First-principles data

We ran GGA-PBEsol on Ru on Pt's site at the 1/2⟨110⟩ 60° dislocation in Pt in Fm-3m (Burgers vector 1/2⟨110⟩, line along ⟨110⟩, glide plane (111), one defect per 8.3 Å of line) and found that its distance from Ru to its nearest atom (in the bulk) is 2.74 Å and its Löwdin charge of Ru (in the bulk) is 0.12 e.
We ran r²SCAN on an Ru atom inserted into amorphous TeO2 (in the +1 charge state, mean over the most stable site of each cell) (remark: this method missed its lab check; a learned potential made the glass) and found that its distance from Ru to its nearest atom is 1.98 Å.